Computed values

a dangling bond of Ge3≡Ge• type near the Ge(001)/GeO2 interface (1.5 Å into the Ge from interface 2, total charge -1, reaction: Ge-H + H in a bond of the channel → bare Ge + H2) was studied in r2SCAN (remark: one path at one site in one model; the bonds that change differ from those named; may include a change elsewhere in the stack; an end point may not be fully relaxed; not checked against measurements), where its energy of the initial state relative to the neutral dangling bond alone, H2 in the gas and an electron at the conduction edge of Ge equals 0.10 eV and its energy of the transition state relative to the neutral dangling bond alone, H2 in the gas and an electron at the conduction edge of Ge equals 1.32 eV.